Crystal, Case, Functional, Remark, Reaction energy of the ligand's uptake [eV]
fluorine-terminated rutile SnO2(110) at 9.3 F nm⁻², "reaction Sn(OiPr)3* + F* + iPrOH(g) → Sn(OiPr)4* + HF(g) at a top Sn atom (originally bonded to 5 O and 1 F), 1.29 nm² supercell", rev-vdW-DF2//r2SCAN+rVV10, not checked against measurements; a state may be metastable; crowded by its periodic images; sensitive to the slab's thickness, 0.79
α-AlF3(01-12) + 1 AlF3, "reaction Al(N2H4)* + N2H4(g) → Al(N2H4)2* at the added Al atom (originally bonded to 5 F), 1.92 nm² supercell", HSE06-D3(BJ)//r2SCAN+rVV10, not checked against measurements; a state may be metastable, -1.91
surface-fluorinated bixbyite Y2O3(111) (F coverage: 3.1 atoms/nm²), "reaction Y* + F* + H2(g) → YH* + HF(g) at a top Y atom (originally bonded to 3 O and 3 F), 1.94 nm² supercell", ωB97M-V//r2SCAN+rVV10, not checked against measurements, 2.38
fluorine-passivated α-Al2O3(0001) with 10.2 fluorine atoms per nm², "reaction Al(NH2)* + F* + NH3(g) → Al(NH2)2* + HF(g) at a top Al atom (originally bonded to 3 F and 3 O), 1.37 nm² cell of a rebuilt version of the surface", ωB97M-V//r2SCAN+rVV10, "not checked against measurements; the surface has many rebuilt forms, and lower ones may exist", 0.13
β-ZrF4(100) with one extra ZrF4 unit, "reaction Zr(CF3COO)2* + F* + CF3COOH(g) → Zr(CF3COO)3* + HF(g) at the added Zr atom (originally bonded to 6 F), 1.54 nm² supercell", RPBE//r2SCAN+rVV10, not checked against measurements, 0.24
GaN(0001) with Cl at three quarters of a monolayer relative to the top Ga layer, "reaction GaBr* + Cl* + HBr(g) → GaBr2* + HCl(g) at a top Ga atom (originally bonded to 3 N and 2 Cl), 1.05 nm² supercell", ωB97M-V//r2SCAN+rVV10, not checked against measurements; the polar slab has an unscreened field, -0.04
GaF3(01-12) with one added GaF3 unit, "reaction Ga* + F* + HBr(g) → GaBr* + HF(g) at the added Ga atom (originally bonded to 6 F), 2.01 nm² supercell", rev-vdW-DF2//r2SCAN+rVV10, not checked against measurements, -0.47
amorphous HfF4, "reaction Hf(OCH3)3* + F* + CH3OH(g) → Hf(OCH3)4* + HF(g) at a top Hf atom (originally bonded to 6 F), 1.39 nm² supercell", HSE06-D3(BJ)//r2SCAN+rVV10, not checked against measurements; a state may be metastable; one site of one small amorphous model, 0.50
bare bixbyite-type In2O3(111), "reaction InCl3(CO)* + CO(g) → InCl3(CO)2* at a top In atom (originally bonded to 5 O), 1.78 nm² supercell", HSE06-D3(BJ)//r2SCAN+rVV10, not checked against measurements; a state may be metastable, -0.36
(100) facet of HfF4, "reaction Hf(OiPr)* + F* + iPrOH(g) → Hf(OiPr)2* + HF(g) at a top Hf atom (originally bonded to 6 F), 1.52 nm² supercell", ωB97M-V//r2SCAN+rVV10, not checked against measurements; a state may be metastable, 0.06
Ni(111) + adatom, "reaction Ni* + Hhfac(g) → Ni(hfac)* + 0.5 H2(g) at the added Ni atom (originally bonded to 3 Ni), 1.30 nm² supercell", RPBE//r2SCAN+rVV10, not checked against measurements, 0.70
(111) facet of BaF2, "reaction Ba(CH3)* + F* + Al(CH3)3(g) → Ba(CH3)2* + AlF(CH3)2(g) at a top Ba atom (originally bonded to 7 F), 1.48 nm² supercell", RPBE//r2SCAN+rVV10, not checked against measurements, 1.17